Calculated properties

harmonic transition-state theory on RPBE//rev-vdW-DF2 run on the reaction AlH2(EtCp)* → AlH2* + (EtCp)* on Al/Ru-terminated RuAl(110) (remark: an adsorbate's ring lies on the surface, and has nearly left its metal; close to its periodic image, so may depend on the cell's size; the barrier may be too low, as DFT didn't follow the whole path) finished: 200 °C forward rate constant, log10(k/s⁻¹) = 1.9, 300 °C forward rate constant, log10(k/s⁻¹) = 3.9, 400 °C forward rate constant, log10(k/s⁻¹) = 5.3
r2SCAN+rVV10 run on MnCl2(10-14) surface, top Mn atom (originally bonded to 5 Cl) carrying 2 NMe3, lateral cell area of 1.58 nm² (remark: a state may be metastable) finished: Mn Bader charge = 1.42 e, total Bader charge of the ligands = 0.16 e, outward atomic displacement of Mn = 1.52 angstrom, shortest manganese–surface bond length = 2.48 angstrom, Nb(Mn–surface), remaining = 3
transition-state theory on r2SCAN+rVV10 run on Si(100)-(2×1):Cl with one Cl per dimer atom, etch step (*Si)2(*SiCl)CCl + HCl(g) → (*Si)2CHCl + *SiCl2 (HCl breaking the C-Si dimer bond; C in place of the reacting Si atom), periodic slab with a lateral area of 1.18 nm² (remark: this method missed its lab check on barriers; a lower path may exist) finished: log10(r/s⁻¹) for barrier crossing per vacant site from the gas at 1 Torr and 25 °C = -24.2, log10(r/s⁻¹) for barrier crossing per vacant site from the gas at 1 Torr and 250 °C = -12.4, log10(r/s⁻¹) for barrier crossing per vacant site from the gas at 1 Torr and 600 °C = -6.0, common logarithm of the rate coefficient in s⁻¹ for crossing the barrier from the adsorbed state at 25 °C = -17.9, common logarithm of the rate coefficient in s⁻¹ for crossing the barrier from the adsorbed state at 250 °C = -5.3
r2SCAN on HSE06 geometries run on bixbyite Y2O3, Cl substituting for O, charge -1, spin 1, about C1 symmetry, nucleus: O with 4 Y at 2.23 to 2.28 Å, 6.76 Å from the atom with the most spin finished: ¹⁷O nuclear quadrupole coupling e²Qq/h = -0.85 MHz, ∫(ρ↑ − ρ↓) dV over the atom's Voronoi cell = 0.067 electrons
ωB97X-D3(BJ) run on gaseous Cu(nacnac)(OH2)⁻, doublet, in loosely held pieces, anion of: aqua(N,N'-dimethyl-2,4-pentanediiminato)copper (remark: the ion is at best metastable) finished: zero-point energy = 5.907 eV
binary-encounter-Bethe (BEB) theory on Hartree-Fock orbitals with an ωB97M-V threshold run on gaseous BBr3(NHMe2), name: tribromo(dimethylamine)boron (remark: this method missed its lab check) finished: peak electron-impact total ionization cross section (TICS) = 21.3 Å²
binary-encounter-Bethe (BEB) theory on G0W0 levels//ωB97X-D3(BJ) run on gaseous LaCl3(NH3), name: amminetrichlorolanthanum (remark: not checked against measurements) finished: total electron impact ionisation cross-section at 12 eV = 0.736 Å², total electron impact ionisation cross-section at 15 eV = 3.99 Å², total electron impact ionisation cross-section at 20 eV = 8.49 Å², total electron impact ionisation cross-section at 30 eV = 14.3 Å², total electron impact ionisation cross-section at 50 eV = 18.8 Å², total electron impact ionisation cross-section at 70 eV = 19.4 Å²
BEEF-vdW on rescaled rev-vdW-DF2 geometries run on atomic B on the N-terminated ε-TaN(10-11) surface, B at its most stable site, 1.2 atoms/nm² (remark: the same calculation in rev-vdW-DF2 missed its lab check on pure metals) finished: energy of adsorption per boron atom from BH3 gas with 3/2 H2 gas given off (negative for an exothermic process) = -0.17 eV
HSE06 run on wurtzite GaN (P63mc, #186), defect pair of an interstitial Li atom and Li substituting for Ga, charge +1, spin 1, about Cs symmetry, nucleus: Li with 3 N at 1.96 to 2.04 Å, 1 Li at 2.09 Å and 4 Ga at 2.43 to 2.63 Å, part of the defect, 1.96 Å from the atom with the most spin finished: site-projected net spin of p character (PAW sphere) = 0.004 electrons
RPBE at r2SCAN's lattice run on α-Al2O3 (R-3c, #167), defect pair of Si substituting for Al and Si substituting for Al, charge -2, C3 symmetry, local vibrational mode: the 2nd highest of 2 (remark: its lab check passed, but had no case like this; may lie within the host's longitudinal optical band) finished: harmonic frequency = 909 cm⁻¹
PBEsol ΔSCF on r2SCAN+rVV10 geometries run on bare Ge(100), with buckled dimers (p(2×2)), N atom (in C9H17N2Zr; bonded to 2 C and Zr, and to Ge of the surface) of the adsorbed product of the step ZrCp(NMe2)3 → Zr(C5H5)(NMe2)2* + NMe2*, coverage 0.78 per nm² (remark: its lab check passed, but had no case like this; the product may have lower forms) finished: N 1s core-level binding energy (CLBE, from the surface's pre-adsorption vacuum level, aligned to one measured peak) = 403.83 eV
RPBE run on diffusion of the interstitial N along the (103)[010] symmetric tilt grain boundary in C11b MoSi2 (remark: not checked against measurements) finished: segregation energy relative to the same defect in bulk MoSi2 (negative = favourable) = -1.12 eV